Calculated properties

r2SCAN+rVV10 run on CsK2RhCl6 (Pmmn, orthorhombic) finished: ΔHf = -1.73 eV atom⁻¹
r2SCAN+rVV10 run on CuInHfTe3 (Pnma, orthorhombic) finished: ΔHf = -0.56 eV atom⁻¹
r2SCAN+rVV10 run on LiTl2PbBr5 (Cmc21) finished: ΔHf = -1.16 eV atom⁻¹
r²SCAN run on RbFeOsP2 (I-4m2, tetragonal) finished: ΔHf = -0.48 eV atom⁻¹
r2SCAN+rVV10 run on RhVTe4 (P2/m, monoclinic) finished: ΔHf = -0.40 eV atom⁻¹
r2SCAN+rVV10 run on KSr2PuCl8 (P2/m) finished: ΔHf = -2.61 eV atom⁻¹
r²SCAN run on YAuZnGa2 (I-4m2, tetragonal) finished: ΔHf = -0.60 eV atom⁻¹
r²SCAN run on HfZrB4 (Pmmm, orthorhombic) finished: ΔHf = -1.07 eV atom⁻¹